Calculated properties

crystal	symmetry	case	method	remark	result
orthorhombic HfV₃O₈	Pmmm	-	PBEsol	-	electronic DOS in a window of about ±0.4 eV centered on the Fermi energy 0.563 states/eV per atom; near-EF spin polarization 91.43 %; maximum site-projected spin moment 0.947 μ_B
RuS	-	neutral S vacancy in a sheet, 36-atom cell, Ru-rich	HSE06	doubtful: it includes the strain energy of another functional's geometry	ΔEf 3.88 eV
trigonal Mg₃Pd₄In₂	P3̄m1	neutral In monovacancy, 36-site supercell, all Δμ = 0 relative to the elemental phases	PBEsol	-	ΔEf 2.28 eV
tetragonal Zr₂Si	I4/mcm	Co on the Zr site, 1/16 substitution	r2SCAN	-	substitution energy E_sub 2.51 eV
rhombohedral SrMgPdAg	R3m	(112̄0)-oriented surface, film thickness 4.6 Å	r2SCAN	-	mean distance to the closest neighbouring atom 2.749 Å; separation of the film's two opposite outermost atomic planes 2.594 Å; minimum nearest-neighbour distance 2.559 Å
trigonal RuRhCoAl₃	P3m1	Fe on the Al site (next to 6 Al, 3 Co, 2 Rh and 3 Ru), 1/18 substitution	PBEsol	-	electronic DOS in a window of about ±0.4 eV centered on the Fermi energy 0.342 states/eV per atom; near-EF spin polarization 0.98 %; net spin magnetic moment per cell 3.767 μ_B; maximum site-projected spin moment 2.848 μ_B
monoclinic Ag₃Zn₃Al₂	C2/m	neutral Al on the Ag site (14-fold site), 32-atom host supercell	LDA	-	electronic DOS in a window of about ±0.4 eV centered on the Fermi energy 0.247 states/eV per atom
1T-PtS₂	-	-	rVV10	-	bulk elastic modulus 54 GPa
rhombohedral RbCrSe₂	R3m	neutral Se monovacancy (site 2 of 2), 28-atom host supercell	LDA	-	net spin magnetic moment per cell 23 μ_B; maximum site-projected spin moment 3.639 μ_B
tetragonal Hf₂TaSi₂	P4/mbm	-	r²SCAN+rVV10	-	electronic DOS in a window of about ±0.2 eV centered on the Fermi energy 0.334 states/eV per atom
cubic ZrAuIn	F4̄3m	-	r2SCAN	-	theoretical widest band gap in the vicinity of the Fermi level 0.595 eV; theoretical energy separation between the highest filled and lowest empty states 0.595 eV
tetragonal MgScPd₆	P4/mmm	-	PBEsol	-	volume 15.1 A^3/atom